| Compound | Space group | System | Functional | Remark | Result | measured |
|---|---|---|---|---|---|---|
| AsIn₆Sb₅ | P1, No. 1 | In-site Pb (Pb_In) (site 3 of 6), 1 in every 18 substituted | r²SCAN | - | lattice constant a 4.613 Å; lattice constant b 9.190 Å; lattice constant c 10.29 Å; mean distance from the doped site to its 4 nearest neighbours 2.934 Å; change in volume per atom 1.063 % | - |
| lutetium scandate | Pnma, No. 62 | (100) facet, t_film = 8.4 Å | r²SCAN+rVV10 | - | ionization energy 6.1 eV | - |
| InGa3Se4Te2 | Cm | neutral In interstitial, 30-atom cell, from the pure elements | r²SCAN | - | formation energy 1.7 eV | - |
| strontium nickel tin germanide SrNiSn₂Ge | I4mm, No. 107 | neutral missing Ge atom (v_Ge), 25-site supercell, all Δμ = 0 relative to the elemental phases | PBEsol | - | formation energy 1.4 eV | - |
| CGe₃Sn₂ | Imm2, No. 44 | (100) facet, t_film = 5.8 Å | PBEsol | - | work function 4.6 eV | - |
| zirconium iridium platinum silicide Zr₂Ir₃PtSi₄ | P-4m2, No. 115 | - | HSE06 | - | density of states within about 0.4 eV of the Fermi level 0.277 states/eV per atom | - |
| CsAsS3 | Immm | - | HSE06 | - | density 2.940 g/cm³; mean distance to the nearest neighbour 2.457 Å; lattice constant a 7.409 Å; lattice constant b 9.325 Å; lattice constant c 9.941 Å; mean distance from As to its 4 nearest neighbours 2.176 Å | - |
| Mg₃Pt₂Au intermetallic | P4/mmm, No. 123 | - | r²SCAN | - | lattice constant a 3.024 Å; lattice constant c 10.57 Å | - |
| titanium gallium fluoride TiGaF₅ | C2/c, No. 15 | neutral antisite Ga on the Ti sublattice (Ga_Ti), 28 atoms per supercell | DD-PBE0 | doubtful | calculated widest gap near the Fermi level 3.526 eV | - |
| Y3NiIn3Si2 | P31m | neutral Y interstitial, 27-atom cell | N12 | - | density of states within about 0.4 eV of the Fermi level 0.544 states/eV per atom | - |
| cesium aluminum telluride CsAlTe₂ | C2/c, No. 15 | - | PET-MAD-S 1.6 (machine-learned potential) | - | formation energy -1.0 eV per atom | - |
| Sc2LiAl2 | P4/mbm | - | GAM | doubtful: it relaxed to a cell whose proportions differ from the given one's by over 8% | volume 19 Å³ per atom | - |
| TaCo4Al3 | I4/mmm | (100) surface, 6.1 Å film | HSE06 | doubtful | work function 4.6 eV | - |
| scandium(III) telluride | Immm, No. 71 | - | HISS | - | calculated smallest direct gap 1.696 eV | - |
| lanthanum sulfide | R-3c, No. 167 | - | PBEsol | - | bulk modulus 58 GPa | - |
| Cd₃Mg₂SSeTe₃ | C222₁, No. 20 | - | SevenNet-0 (machine-learned potential) | - | bulk modulus 40 GPa | - |
| PtS | P42/mmc | C substituting for S, 1 in 16 | GFN1-xTB (tight binding) | doubtful: it relaxed to a cell whose proportions differ from the given one's by over 8% | calculated gap between filled and empty levels 0.000 eV | - |
| BaAg₂Al₂ intermetallic | I4/mmm, No. 139 | - | r²SCAN | - | lattice constant a 4.482 Å; lattice constant c 11.90 Å; density 5.653 g/cm³; mean distance to the nearest neighbour 2.826 Å; shortest distance between two atoms 2.650 Å | - |
| RbSbTe2 | R3m | (11-20) surface, 6.7 Å film | HSE06 | - | calculated smallest direct gap 1.265 eV | - |
| Pt₃S₂Se₃Te | Cm, No. 8 | two-dimensional crystal, thickness of 2 layers | HSE06+D3(BJ) | - | calculated smallest direct gap 1.116 eV | - |
| NbCo₅ intermetallic | F-43m, No. 216 | - | HSE12s | - | density of states within about 0.4 eV of the Fermi level 0.545 states/eV per atom; spin polarisation near the Fermi level -42.02 %; largest spin moment on one atom 2.010 μB | - |
| francium sodium copper phosphide FrNa₂Cu₃P₂ | R-3m, No. 166 | Fr-site Ba (Ba_Fr), 1 in every 4 substituted | OFR2 | - | calculated widest gap near the Fermi level 0.317 eV; calculated gap between filled and empty levels 0.000 eV | - |
| Fr2MoOCl5 | I4mm | neutral Mo interstitial, 36-atom cell, from the pure elements | PBEsol | - | formation energy 3.2 eV | - |
| Mn₂Pd₃ intermetallic | I4/mmm, No. 139 | - | HSE06 | not the ground state | density of states within about 0.2 eV of the Fermi level 0.268 states/eV per atom; spin polarisation near the Fermi level -16.60 %; largest spin moment on one atom 4.412 μB | Mn0.80Pd1.20 (alloy, CuAuI type, P4/mmm): ordered moment 4.2 μB (for Mn, 298 K, neutron diffraction) |
| Ti₄CoBi₂ intermetallic | I4/mcm, No. 140 | (101) facet, t_film = 10.9 Å | LDA | - | work function 4.0 eV | - |
| lithium zinc aluminum oxide LiZn₂AlO₄ | I-42m, No. 121 | Al-site Pb (Pb_Al), 1 in every 5 substituted | rev-vdW-DF2 | - | net spin moment of the cell 0.925 μB; largest spin moment on one atom 0.135 μB | - |
| TiBi₂ intermetallic | I4/mcm, No. 140 | (101) facet, t_film = 11.2 Å | MVS | - | density of states within about 0.2 eV of the Fermi level 0.603 states/eV per atom | - |
| NbVRu₂ intermetallic | P4/mmm, No. 123 | (110) facet, t_film = 4.1 Å | HSE06 | - | work function 4.5 eV | - |
| cesium rubidium gold chloride CsRbAuCl | R3m, No. 160 | (11-20) facet, t_film = 7.2 Å | HSE06 | - | calculated band gap 3.1 eV | - |
| AuCu₄Zn₄ intermetallic | I4/mmm, No. 139 | - | PBEsol | - | density of states within about 0.4 eV of the Fermi level 0.288 states/eV per atom | - |
| cesium magnesium tin telluride Cs₂MgSnTe₄ | I-42m, No. 121 | - | r²SCAN | - | hole mass (harmonic mean over directions) 0.600 m_e | - |
| AuAl | P4/nmm | neutral Al vacancy, 32-atom cell | N12 | - | density of states within about 0.4 eV of the Fermi level 0.247 states/eV per atom | - |